Computed values

RPBE ΔSCF on r2SCAN+rVV10 geometries gives a surface Ni atom (bonded to 4 Si, and to S of the adsorbate; 0.1 Å above the adsorbate-free surface's top heavy atom) beside reacted SOCl2 (split into OS (on Ni and Si) and 2 × Cl (on Si)) on clean NiSi(010) surface (indexed in Pnma with b as the shortest axis) (at a coverage of 0.89/nm²) (remark: its lab check passed, but had no case like this; the thin slab distorts; the surface is metastable, as it has a lower form; other products may be lower) a Ni 2p3/2 chemical shift referenced to the substrate's own Ni 2p3/2 line of -0.72 eV.